Simulation summary

compound, symmetry, system, theory, remark, result
(101) surface of α-cristobalite SiO2 with a single-silanol density of 4.9 nm⁻², -, "C atom (in C7H15N2, which has no bond to the surface; bonded to 3 H and C; one of 2 alike) of reacted N,N'-dimethyl-2,4-pentanediimine (enamine) (turned into C7H15N2 (with H from the slab, with no bond to the surface)), adsorbate coverage of 0.61 per nm²", r²SCAN ΔSCF on r²SCAN+rVV10 geometries, "its lab check passed, but had no case like this; other products may be lower", "core-level C 1s binding energy (from the vacuum level of the adsorbate-free surface, calibrated to one measured line) 291.17 eV"
the gas-phase dissociation SiH2MeCl → SiH2Me + Cl, -, -, PBE0-D3(BJ)//ωB97X-D3(BJ), not checked against measurements, bond dissociation energy at 0 K 4.70 eV
gaseous IrCp(cod)⁺, -, "doublet, cation of: (1,5-cyclooctadiene)(cyclopentadienyl)iridium", ωB97X-D3(BJ), -, zero-point energy 7.380 eV
m-HfO2, -, "C_O-Si_Hf complex, most favourable atomic arrangement for each defect charge", r2SCAN, not checked against measurements, "relaxation volume (charge -2, Fermi level at the valence band top) 7.6 Å³; relaxation volume (charge -2, Fermi level at the conduction band bottom) 5.9 Å³; slope of the formation energy with tensile biaxial strain in the (001) plane (charge -2, Fermi level at the valence band top) -54 meV/%; slope of the formation energy with tensile strain under uniaxial stress along [100] (charge -2, Fermi level at the valence band top) -186 meV/%"
gaseous InMe2(NMe3), -, name: dimethyl(trimethylamine)indium, ωB97M-V//ωB97X-D3(BJ), -, root-mean-square radius of the extra electron's orbital in the relaxed anion 2.3 Å
reaction Co(CH3C(O)CHC(CH2)O)(acac)2* → Co(acac)2* + CH3C(O)CHC(CH2)O* on Al/Co-terminated CoAl(110), -, acac: acetylacetonate, r²SCAN+rVV10//rev-vdW-DF2, "the same calculation in rev-vdW-DF2 missed its lab check; close to its periodic image, so may depend on the cell's size; the energy of spin polarization is rev-vdW-DF2's; may be too high, as its change with spin is borrowed; no saddle was found on the path; the slab's lower magnetic state isn't used", energy of the proposed path's top above the adsorbed reactant 0.29 eV
Ni2CuSb, Fm-3m, r2SCAN structure, r²SCAN + Boltzmann transport with a constant mean free path, not checked against measurements; the lattice has imaginary phonons at 295 K in one or more functionals, "transverse orbital magnetoresistance Δρ/ρ (averaged over three axes, with field times mean free path at 100 T nm) 0.43 %; transverse orbital magnetoresistance Δρ/ρ (averaged over three axes, with field times mean free path at 1000 T nm) 14 %; longitudinal orbital magnetoresistance Δρ/ρ (averaged over three axes, with field times mean free path at 100 T nm) 0.18 %; longitudinal orbital magnetoresistance Δρ/ρ (averaged over three axes, with field times mean free path at 1000 T nm) 7.0 %"
tetragonal CdPd5Se, P4/mmm, cell and coordinates from the r²SCAN meta-GGA, PBEsol, -, mean Fermi velocity 4.79 ×10⁵ m/s